V_O + 2 H near the a-HfO2/a-InGaZn4O7 interface, at a depth of 0.2 Å in amorphous HfO2 from interface 1 / TASK (remark: one site in one model; shallow levels aren't counted; the passivant doesn't stay bonded at the defect; the defect moves or rebonds away from this site) / stable charge across the gap of amorphous InGaZn4O7: 4 e